| Formula | Space group | Case | measured | Functional | Remark | Result |
|---|---|---|---|---|---|---|
| Mo2 Na3 O6 W1 (100) surface | C2/m | 15.2 Å thin film | - | r2SCAN+D3(BJ)-ATM | doubtful: it includes the strain energy of another functional's geometry | surface energy γ 1.5 J m⁻² |
| S1 Se1 Zr1 | P6̄m2 | neutral vacancy on the Zr sublattice (next to 6 S), relative to the pure elements, supercell of 24 atoms | - | PBE+D3(BJ) | - | formation energy 6.6 eV |
| Ge3 Si1 Sn2 | Cm | - | - | PET-MAD-S 1.6 (machine-learned potential) | - | bulk elastic modulus 56 GPa |
| Ge1 Ir1 Pd1 (100) surface | P4/nmm | 5.8 Å thin film | - | PBEsol | - | work function φ 5.0 eV |
| N3 Ti1 Zr2 (101̄0) surface | P3̄m1 | 8.2 Å thin film | - | MACE-MPA-0 (machine-learned potential) | - | surface energy γ 2.4 J m⁻² |
| Ge1 Si2 | P1 | Sb substituting for Ge (next to 1 Ge and 3 Si), sublattice concentration 1/8 | - | GFN1-xTB (tight binding) | - | theoretical maximum gap around the Fermi energy 0.276 eV; theoretical gap between the highest occupied and lowest unoccupied levels 0.000 eV |
| 2H-tungsten disulfide | P6₃/mmc | - | band gap = 1.4 eV (indirect, bulk) | HSE06@PBE | - | theoretical VBM–CBM gap 1.5 eV |
| rock-salt lead selenide (001) surface | Fm3̄m | 9.3 Å thin film | - | SCAN | - | ionization energy 4.7 eV |
| Al2InGa2P3As2 | Cm | - | - | r2SCAN | doubtful: it includes the strain energy of another functional's geometry | E_mix (ref. In₃Ga₂P₃As₂ and Al₃Ga₂P₃As₂, both Cm) 5.266 meV per atom |
| Mo1 S1 Se3 Ta1 | P3m1 | As substituting for S, sublattice concentration 1/4 | - | PBE | doubtful: it includes the strain energy of another functional's geometry | substitution energy 1.7 eV |
| Al2 B1 Ga1 N1 P3 | Amm2 | neutral O in an interstitial position, simulation box of 32 atoms | - | PBE | - | theoretical maximum gap around the Fermi energy 0.352 eV; theoretical gap between the highest occupied and lowest unoccupied levels 0.352 eV |
| C3 Hf1 N3 Ti5 | Pm | neutral vacancy on the C sublattice (site 2 of 3), relative to the pure elements, supercell of 24 atoms | - | PET-OMAD-S (machine-learned potential) | - | formation energy 1.5 eV |
| Al3 Co1 | Pm3̄m | - | - | MEAM (force field) | - | transverse wave speed c_T in a polycrystalline solid 3.770 km/s; elastic Debye temperature θ_D 521.4 K |
| As2 Co1 Ni1 | Pnnm | - | - | LDA | doubtful: it includes the strain energy of another functional's geometry | ΔE_f -0.3 eV atom⁻¹ |
| TaP (tantalum phosphide) | P6̄m2 | (112̄0) face, 9.9 Å thin film | - | PBE | - | N(E) within ~0.2 eV of E_F 0.463 states/eV per atom |
| MgTe | Cmc21 | P substituting for Te, under +1.5% of biaxial strain in the (10-10) plane, 1 in 16 | - | PBE | doubtful: the moment doesn't fit the electron count, so bands are partly filled on this k-mesh | net spin magnetic moment per cell 0.746 μ_B; max. atomic spin moment m_s 0.152 μ_B |
| Sc3InN4 | I4/mmm | Al substituting for In, 1 in 4 | - | PBE | - | substitution energy -2.5 eV |
| paraelectric LiNbO3 | R-3c | - | LiNbO3 (hexagonal, R3c): formation enthalpy = -1365.2 kJ/mol (298 K) | RPBE | doubtful: it includes the strain energy of another functional's geometry | ΔE_f -2.3 eV atom⁻¹ |
| Co3 Ni1 Si8 | Cmmm | - | - | RPBE | - | N(E) within ~0.4 eV of E_F 0.251 states/eV per atom |
| In3GaSe4 | Pm | - | - | PBE+D3(BJ) | - | mean atomic volume 28 A^3/atom |
| Cu5 Ni2 (100) surface | C2/m | 8.2 Å thin film | - | PET-OMat-S (machine-learned potential) | - | surface energy γ 1.9 J m⁻² |
| double perovskite MgLa₂TiO₆ (010) surface | - | 5.6 Å thin film | - | PBE | - | theoretical direct band gap 3.425 eV |
| Hf1 S6 Zr2 | P3̄m1 | - | - | r2SCAN+D3(BJ) | - | a-axis lattice constant 3.653 Å; c lattice constant 17.55 Å |
| Ta3WC2 | P3m1 | neutral C vacancy (next to 3 Ta and 3 W), 24-atom cell, from the pure elements | - | PBE | doubtful: it includes the strain energy of another functional's geometry | formation energy 2.4 eV |
| Cd3S2Te | P-3m1 | (11-20) surface, 6.0 Å film | - | PBE | - | surface energy γ 0.5 J m⁻² |
| Pd3Pb2S2 | R-3m | neutral Pd vacancy, 28-atom cell | - | mBJ | - | theoretical gap between the highest occupied and lowest unoccupied levels 0.000 eV |
| Na₄SnS₄ (sodium tetrathiostannate) | P4̄2₁c | (001) face, 10.4 Å thin film | - | PBEsol | - | average nearest-neighbour interatomic distance 2.570 Å; film thickness t from the outermost nuclear positions 9.473 Å; smallest interatomic separation 2.383 Å |
| HgGeSe2 | Pmn21 | - | - | PBE | doubtful: it relaxed to a cell whose proportions differ from the given one's by over 8%; without LO-TO splitting | maximum zone-center phonon frequency (no LO-TO splitting) 251 cm-1 |
| As1 Ga3 Sb2 | P3m1 | - | - | PBE | - | a-axis lattice constant 4.294 Å; c lattice constant 10.51 Å |
| Fe5 Ni3 | C222 | +2% biaxial epitaxial strain on (001), i.e. {110} referred to the cubic parent cell | - | LAK | - | N(E) within ~0.4 eV of E_F 0.685 states/eV per atom; spin polarization around the Fermi energy -65.83 %; max. atomic spin moment m_s 2.956 μ_B |
| Ge2 Ni1 Pd1 | P2₁/m | - | - | PET-OMat-S (machine-learned potential) | - | bulk elastic modulus 124 GPa |
| ordered Zr₀.₂₅Ti₀.₇₅N | Cmmm | neutral B in an interstitial position, relative to the pure elements, supercell of 32 atoms | - | PBE | - | formation energy 4.1 eV |